| Crystal | Symmetry | System | Functional | Remark | Result |
|---|---|---|---|---|---|
| breaking of the Si-O bond in a cluster model of SiO2, Si(OSiH3)2Cl-OSiH3, on reaction with OH⁻ in the aqueous phase | - | microsolvated by 3 extra waters, 1 mol/L etchant, associative route | PBE0-D3(BJ)/SMD//B3LYP-D4 | this method missed its lab check | Gibbs free energy of the reactant complex relative to the separated reactants at 25 °C 45.4 kJ/mol; free energy of TS1 (Si–O formation with H transfer) relative to the isolated reactants at 25 °C 66.0 kJ/mol; G(adduct intermediate) − G(separated reactants) at 25 °C -2.5 kJ/mol; Gibbs free energy of TS2 (Si–O bond cleavage with H transfer) relative to the separated reactants at 25 °C 36.9 kJ/mol; Gibbs free energy of the product complex relative to the separated reactants at 25 °C -20.8 kJ/mol |
| HfZrO4 | Cmmm | Sb on Zr's site, with the pure elements as reservoirs | rev-vdW-DF2 with HSE06 band edges | not checked against measurements | formation energy (E_F = E_g/2) 6.49 eV; most stable charge state with the Fermi level at midgap 1 e |
| amorphous In-Ga-Zn-O (In:Ga:Zn = 2:1:2) | - | Ga atom (with a share of the trapped electrons; neighbours O at 1.84, 1.85, 1.86 and 1.89 Å; nearest metal Ga at 2.96 Å; 2.4 Å from the defect) at an O vacancy (charge 0; the missing O was bonded to 1 In, 1 Ga and 1 Zn; nearest metals Zn at 1.7 Å, In at 1.8 Å, Ga at 2.4 Å, Zn at 2.9 Å and In at 3.2 Å) | DFT (r2SCAN) | such values missed their lab check; a learned potential made the glass | ⁷¹Ga QCC (C_Q) 34.6 MHz; asymmetry parameter η of the electric field gradient tensor 0.32 |
| SiH2(NHtBu)2 adsorbed on hydroxylated monoclinic HfO2(-111), with 2.3 terminal OH, 2.3 bridging OH and 2.3 H2O per nm² | - | intact molecule, surface coverage 0.76 nm^-2 | rev-vdW-DF2//r2SCAN+rVV10 | not checked against measurements | adsorption energy (negative if bound) -1.06 eV |
| hydroxylated rutile SnO2(110), with 4.7 terminal OH and 4.7 bridging OH per nm², after replacing 0.8 OH per nm² by Cl | - | reaction OH(surface) + HCl(g) → Cl(surface) + H2O(g), surface area of 1.29 nm² per cell | HSE06//r2SCAN+rVV10 | not checked against measurements; sensitive to the slab's thickness | average reaction energy from zero to this coverage -0.39 eV |
| a-SiO2 (4.1 OH/nm²) | - | reaction O-H* + Hf(NMe2)4 → O-Hf(NMe2)3* + HNMe2 (Hf(NMe2)4 = tetrakis(dimethylamido)hafnium) at a full inhibitor layer of bis(dimethylamino)dimethylsilane (bound by SiMe2(NMe2)2 + H* → SiC4H12N* + C2H7N; 2.1 per nm²), less one molecule per cell,, A = 1.45 nm² per cell | rev-vdW-DF2//r2SCAN+rVV10 | not checked against measurements; one patch of a glass that a learned potential made; the reference layer relaxed to a lower form; the slab has a lower form | energy of the adsorbed products relative to the separated reactants -1.64 eV; reaction energy between isolated reactants and isolated products -1.12 eV |
| tetragonal PtPb2 | I4/mcm | r²SCAN geometry | r2SCAN + SOC + Boltzmann transport with a constant relaxation time | the same calculation in r2SCAN missed its lab check on Hall coefficients for a constant mean free path; the mean Hall coefficient's sign depends on the scattering that is assumed | weak-field ordinary Hall coefficient at 295 K with the magnetic field along the a axis 1.71 ×10⁻¹⁰ m³/C; low-field ordinary Hall coefficient R_H at 295 K for B ∥ c 0.673 ×10⁻¹⁰ m³/C; ordinary Hall effect (OHE) coefficient averaged over orientations at 295 K (weak field, negative for electrons) 1.36 ×10⁻¹⁰ m³/C |
| gas-phase bond fission of CHFBr2 yielding CFBr2 + H | - | - | B2GP-PLYP-D3(BJ)//ωB97X-D3(BJ) | not checked against measurements | 0 K bond dissociation energy 4.02 eV |
| Mg:ZrO2 in the antipolar Pbca phase, 3.12 cation% Mg, with compensating V_O on 1.56% of O sites | - | lattice-matched to the polar phase's (111) plane under +3% biaxial strain, own minimum-energy orientation, cation disorder from a single Zr31MgO63 SQS | DFT (PBEsol) | not checked against measurements; the polar phase is strongly distorted | ΔE relative to the polar Pca2_1 film 12.4 meV per formula unit |
| isolated Cu adatom at an Sn-alloyed close-packed step edge on Cu(100) (Sn in alternate edge sites) | - | - | r2SCAN+rVV10 | the adatom is metastable, as it's lower once it enters or rearranges the surface; the added element's arrangement is assumed | first-neighbour Cu distance at the step foot 2.38 Å; AIM atomic charge at the step's foot 0.02 e; absolute Hirshfeld spin moment at the foot of the step 0.00 μB |
| isolated neutral Be–Tl diatomic system | - | lowest-lying state found, unrestricted orbitals | scalar-relativistic r2SCAN | - | mean-square total spin ⟨S²⟩ at a distance of 1.6 Å 3.76; mean-square total spin ⟨S²⟩ at a distance of 1.8 Å 3.76; mean-square total spin ⟨S²⟩ at a distance of 2 Å 0.83; mean-square total spin ⟨S²⟩ at a distance of 2.2 Å 0.83; mean-square total spin ⟨S²⟩ at a distance of 2.4 Å 0.82 |
| c-Si | - | Ti(Si) center, charge -1, spin 1/2, about D2d symmetry, nucleus: Si with 4 Si at 2.34 to 2.36 Å, 5.98 Å from the atom with the most spin, mean of 8 alike | hybrid DFT (HSE06) | sensitive to the k-mesh | integrated spin magnetization in the atom's Voronoi volume 0.001 electrons |
| single Nb atom on freestanding 1H-WS2 monolayer with one S vacancy in the top S layer | - | - | RPBE on r2SCAN+rVV10 geometries | the same calculation in r2SCAN+rVV10 missed its lab check | E_b at the lowest-energy site, relative to the free atom (positive = bound) 4.56 eV; transition-state energy for penetration relative to the free atom -0.24 eV; energy of the most strongly bound site measured from the adatom state on the pristine sheet -2.96 eV; E_TS for penetration vs. adatom on the pristine sheet 1.36 eV |
| amorphous In-Ga-Zn-O (In:Ga:Zn = 1:1:2) | - | O atom (bonded to 1 In, 1 Ga and 2 Zn; 3.85 Å from the defect) at an O vacancy holding two H (charge +2; as one H on metal and a hydroxyl; the missing O was bonded to 1 In and 3 Zn; nearest metals Zn at 2.0 Å, Zn at 2.0 Å, In at 2.1 Å, Zn at 2.4 Å and Zn at 3.6 Å) | DFT (r2SCAN) | not checked against measurements; a learned potential made the glass; without the cell's charged background, about 0.2 eV higher per unit of positive charge; with the core hole its sign may differ | O 1s binding energy shift in the initial-state approximation, relative to the O mean in the pristine film 0.35 eV; O 1s binding energy shift in the initial-state approximation, relative to the same atom without the defect 0.17 eV |
| monoclinic TaCl4 | C2/m | - | r2SCAN+rVV10//rev-vdW-DF2 | on a k-mesh that can miss the band edges | calculated band-gap energy 1.39 eV |
| H interstitial in amorphous In-Ga-O (In:Ga = 1:2) | - | E_F = E_CBM, μ = ½E(H2) | DD-PBE0 | a learned potential made the glass; not checked against measurements | standard deviation over samples of the lowest formation energy among all sites, charge +1 0.15 eV; standard deviation among samples of the energy of formation at the energetically most favourable site for charge -1, considering only hydridic H at charge -1 0.11 eV |
| gaseous AlMe(O2CH) | - | name: (formato)(methyl)aluminium | CCSD(T)//ωB97X-D3(BJ) | not checked against measurements | vertical IE 7.36 eV; adiabatic ionization energy (AIE) 6.32 eV; EA_vert 0.60 eV; adiabatic electron affinity (rearranged anion) 1.18 eV; vertical detachment energy of the isomerized anion 2.18 eV |
| amorphous In-Ga-Zn oxide (In:Ga:Zn = 1:2:1) | - | Zn atom (bonded to 4 O at 1.91 to 1.99 Å), defect-free, quenched sample 4 | DFT (r2SCAN) | such values missed their lab check; a learned potential made the glass | electric quadrupole interaction constant C_Q(⁶⁷Zn) 17.5 MHz; asymmetry parameter η of the electric field gradient tensor 0.57 |
| amorphous Ta2O5 with 4.7 OH per nm² | - | (benzene)(1,3-cyclohexadiene)ruthenium adsorbed, 1.27 nm² cell, gas at 10 Pa | transition-state theory on r2SCAN+rVV10 | not checked against measurements; one patch of a glass that a learned potential made; the slab has a lower form | log10 of the equilibrium site occupancy (fraction of sites) by the intact molecule at 250 °C, neglecting reactions -3.2 |
| F on O's site in a stack of monoclinic HfO2(010) between Pt(111) electrodes | - | 2.4 Å from the electrode's outer plane at interface 1, at a site bonded to 2 Hf + 1 Pt, 9.4×10¹³ per cm² | LAK | one site in one model; run without spin | electrons donated by the defect to the electrode (Bader) 0.38; Bader partial charge of F -0.82 e |
| adsorbed Co(CH3CH(CH3)NCHCNCH(CH3)CH3) fragment on the mixed Co–Si-terminated (100) facet of CoSi | - | - | rev-vdW-DF2 | - | shortest Co-Si distance (adsorbate Co, surface Si) 2.16 Å; shortest Co(adsorbate)–Co(surface) bond length 2.49 Å; shortest N-Si distance (adsorbate N, surface Si) 1.82 Å; shortest N-Co distance (adsorbate N, surface Co) 2.01 Å; shortest C-Co distance (adsorbate C, surface Co) 1.97 Å; longest C–C bond in the adsorbed species 1.53 Å |
| AlH(CH3)I* → Al(CH3)I* + H* on the Al-terminated Al3Ti(110) surface | - | - | rev-vdW-DF2 | this method puts whole depositions too far uphill | reaction energy at infinite separation of the adsorbed species -0.01 eV |
| amorphous InGaZnO4 | - | O atom (bonded to 1 Ga and 2 Zn; 2.84 Å from the defect) at an O vacancy (charge 0; the missing O was bonded to 2 In, 1 Ga and 1 Zn; nearest metals In at 1.8 Å, Zn at 1.9 Å, Ga at 2.2 Å, In at 2.7 Å and Zn at 3.2 Å) | DFT (r2SCAN) | not checked against measurements; a learned potential made the glass; with the core hole its sign may differ | O 1s binding energy shift in the initial-state approximation, relative to the O mean in the pristine film -0.16 eV; O 1s binding energy shift in the initial-state approximation, relative to the same atom without the defect 0.13 eV |
| gaseous As(OEt)3 | - | name: triethoxyarsine | ωB97M-V without VV10//ωB97X-D3(BJ) | not checked against measurements | mean static electronic polarizability ⟨α⟩ 17.8 Å^3 |